First-principles data

Pu2C3-type lanthanum sesquicarbide by DFT (PBEsol) => DOS within ~0.4 eV of E<sub>F</sub> 0.622 states/eV per atom